Formula; System; Method; Remark; Quadrupole coupling C_Q of ¹⁷O [MHz]
a-InGaZnO4 cooled at a rate of 3 × 10¹² K/s; "O atom (bonded to 2 In, 1 Ga and 1 Zn; to 2 In and 1 Ga without the defect; 3.35 Å from the defect) at interstitial H (charge +1; as a hydroxyl; nearest metals Zn at 2.4 Å, Zn at 2.5 Å, In at 2.7 Å, Ga at 2.7 Å and Zn at 2.8 Å)"; HSE06 on r²SCAN geometries; "such values missed their lab check; a learned potential made the glass; includes a lasting rearrangement of the glass"; -2.93